One Ne atom in GeS$_2$ (amorphous) (solute at rest in its lowest-energy site in one amorphous cell, centred 3.33 Å from the nearest atom of the solute-free host, minimum solute–host separation r(Ne–S) = 3.34 Å) was studied in r2SCAN+rVV10 (remark: a learned potential made the glass), where its Ne Bader charge equals -0.02 e, its Δr$_{max}$ of the host atoms equals 0.02 Å and its energy cost of deforming the glass equals 0.00 eV. One Ne atom in amorphous MgSiO3 (at one cell's bottleneck, in a ring of 2 Mg, 3 Si and 5 O atoms, centred 2.03 Å from the nearest atom of the undisturbed glass, closest contact Ne to O 2.31 Å, at the transition state) was studied in r2SCAN+rVV10 (remark: a learned potential made the glass; bonds of the glass change), where its Ne Bader charge equals -0.06 e, its Δr$_{max}$ of the host atoms equals 0.74 Å and its energy cost of deforming the glass equals 0.54 eV. Within r2SCAN+rVV10, one Ne atom in Zr$_2$Al$_2$O$_7$ (amorphous) (solute at rest in its lowest-energy site in one amorphous cell, centred 2.04 Å from the nearest atom of the solute-free host, minimum solute–host separation r(Ne–O) = 2.46 Å) (remark: a learned potential made the glass; bonds of the glass change) is found to have a Ne Bader charge of -0.06 e, a Δr$_{max}$ of the host atoms of 1.04 Å, an energy cost of deforming the glass of 0.46 eV and a residual network strain energy once the penetrant is removed of 0.29 eV. Within r2SCAN+rVV10, one Ne atom in Al$_2$SiO$_5$ (amorphous) (solute at rest in its lowest-energy site in one amorphous cell, centred 2.49 Å from the nearest atom of the solute-free host, minimum solute–host separation r(Ne–O) = 2.69 Å) (remark: a learned potential made the glass; bonds of the glass change; counted from a lower form of the glass) is found to have a Ne Bader charge of -0.03 e, a Δr$_{max}$ of the host atoms of 0.66 Å and an energy cost of deforming the glass of 0.03 eV.